- bare W(110) versus β-Si3N4(0001) with 6.0 OH and 6.0 NH per nm², initial uptake of tetrakis(dimethylamido)hafnium after the inhibitor acetylacetone (enol) (100 Pa; a layer with a one-molecule gap in each cell wherever it stays), precursor at 10 Pa: transition-state theory on r²SCAN+rVV10 (no better than guessing on published processes) (remark: this method missed its lab check on sticking probabilities; first steps on ideal surfaces, not a film's selectivity; the slab has a lower form; this approach missed its lab check on selectivity; uptake on W(110) is rough) log10 of the uptake rate on W(110) over that on hydroxylated Si3N4 (150 °C) -3.4, log10 of the uptake rate on W(110) over that on hydroxylated Si3N4 (250 °C) -4.8, log10 of the uptake rate on W(110) over that on hydroxylated Si3N4 (350 °C) -5.6